Calculations on IrAl3 (P63/mmc) (Na3As-type, (0001)[-12-10] shear, other stress components relaxed) with DFT (r2SCAN) (remark: past the first instability in r2SCAN) yield a change in volume when sheared to 21% strain of 2.1 %, a change in volume when sheared to 24.5% strain of 3.0 %, a change in volume when sheared to 28% strain of 3.8 %, a change in volume when sheared to 31.5% strain of 4.6 % and a change in volume when sheared to 35% strain of 5.4 %.
With DFT (PBEsol), we obtain for the Σ5 (210) symmetric tilt grain boundary about [001] in f.c.c. Ir (tension ⊥ GB, T = 0 K, fixed lateral cell, 30-site bicrystal, min. width 3.9 Å, GB–GB distance 13 Å, E_cut 450 eV, ε vs. clean bicrystal length, tension > 0) (remark: a rearranged structure's, as it has already given way in part) a σn at ε = 15% of 28.5 GPa and a σn at ε = 18% of 33.0 GPa.
Calculations on S on O's site in monoclinic HfO2 (P21/c) (charge +4, on the O site with 3 Hf at 2.04 to 2.14 Å, atom: O with 1 S at 1.63 Å and 3 Hf at 2.21 to 2.40 Å, 1.6 Å from the defect) with r²SCAN ΔSCF (remark: such values missed their lab check; metastable, as the same atoms form a lower defect) yield an oxygen 1s core-electron binding energy minus its value at the same site in the defect-free lattice of 3.32 eV, a ΔEB(O 1s) relative to the perfect-crystal O site average of 3.07 eV, an O 1s BE shift due to initial-state effects, relative to the same lattice site in the pristine bulk of 3.24 eV and a final-state relaxation contribution to the O 1s BE shift from the perfect-lattice value at the same site of 0.08 eV.
Calculations on adsorbed SiBr2Cl2 on ZrSi2(021) (axes c < a < b) with Si termination with rev-vdW-DF2 yield an intra-adsorbate Cl–Si bond length of 2.04 Å and a max. Si-Br bond length (adsorbate) of 2.22 Å.
With DFT (r2SCAN), we obtain for interstitial Cr in Mo2N (I41/amd) a q_Bader(Cr) of 0.36 e, a magnetic moment on the Cr atom of 0 Bohr magnetons, a trace of the relaxation volume tensor of 15.4 Å^3, a shortest chromium-nitrogen distance of 2.06 Å and a shortest chromium-molybdenum distance of 2.17 Å.
Calculations on F on O's site next to Si on Hf's site in HfSiO4 (I41/amd) (charge 0, spin 1/2, about C1 symmetry, nucleus: O with 2 Si at 1.66 to 1.74 Å and 1 Hf at 2.35 Å, 1.74 Å from the atom with the most spin) with hybrid DFT (HSE06) yield a l = 1 component of the spin population in the atom's PAW sphere of 0.036 electrons.
Calculations on a Ga atom (bonded to 4 O; 2.35 Å from the defect) at an O vacancy (charge +2; the missing O was bonded to 2 Ga and 1 Zn; nearest metals Zn at 2.0 Å, Ga at 2.4 Å, Ga at 3.0 Å, Zn at 3.5 Å and In at 3.6 Å) in amorphous InGaZnO_x (In/Ga/Zn molar ratio 1/4/1) with DFT (r2SCAN) (remark: not checked against measurements; a learned potential made the glass; without the cell's charged background, about 0.2 eV higher per unit of positive charge; with the core hole its sign may differ) yield an initial-state ΔBE(Ga 1s) vs. the Ga mean in the defect-free film of 0.10 eV and an initial-state ΔBE(Ga 1s) vs. the same atom without the defect of -0.02 eV.
With r²SCAN+rVV10, we obtain for a freestanding (001)-oriented film of θ-phase Al2O3 (C2/m, 4 cation layers thick) (Miller indices referred to a 11.8 × 2.9 × 5.6 Å cell, clean surface) (remark: not checked against measurements; it may have no barrier to the lower form; only metastable) a ⟨dM–O⟩ for μ_2-O at the lower-E_vac surface of 1.76 Å, a mean Bader (AIM) charge per O atom bonded to 2 cations at the face whose vacuum level lies lower of -1.64 e, a ⟨dM–O⟩ for μ_3-O at the lower-E_vac surface of 1.90 Å and a mean Bader (AIM) charge per O atom bonded to 3 cations at the face whose vacuum level lies lower of -1.65 e.
Calculations on the gas-phase dissociative electron attachment e⁻ + S(OH)(OtBu) → S(OtBu) + OH⁻ with PBE0-D3(BJ)//ωB97X-D3(BJ) (remark: not checked against measurements) yield an Eth (thermochemical, 0 K) of 1.43 eV.
With PBEsol on r²SCAN geometries, we obtain for Au on Ta's site in TaN (P-62m) (the lowest of the inequivalent sites, rich limits set by the pure elements or spontaneous vacancies, ignoring other compounds) (remark: not checked against measurements; may not be converged with the cell's size) an Au impurity formation energy in the Ta-rich limit, referenced to bulk Au of 4.95 eV and an Au impurity formation energy in the N-rich limit, referenced to bulk Au of 2.26 eV.
With r²SCAN ΔSCF on r²SCAN+rVV10 geometries, we obtain for a C atom (bonded to 3 H and N; C-N 1.45 Å; one of 3 alike) of intact adsorbed Hf(NEtMe)4 on α-cristobalite SiO2(101) surface with 4.9 F atoms per nm² (coverage = 0.61/nm2) (remark: its lab check passed, but had no case like this) a BE(C 1s) relative to E_vac of the surface prior to adsorption (single-line experimental calibration) of 291.18 eV.
With LAK on r²SCAN geometries, we obtain for an O atom (bonded to 2 In, 1 Ga and 1 Zn; 2.86 Å from the defect) at an O vacancy holding one H (charge +1; as H on metal; the missing O was bonded to 3 In and 1 Ga; nearest metals Ga at 1.7 Å, In at 2.4 Å, In at 2.4 Å, In at 2.8 Å and Zn at 3.5 Å) in amorphous InGaZnO_x (In/Ga/Zn molar ratio 5/1/6) (remark: such values missed their lab check; a learned potential made the glass; the sign means little, as η is near 1) a NQCC C_Q for ¹⁷O of 2.53 MHz.